Calculated properties

When AlIn3Ga2P2Sb4 (C2) is calculated with LDA, the In₂GaPSb₂–Al₂GaPSb₂ mixing energy (I-4m2 endmembers as reference) is 0.323 meV atom⁻¹.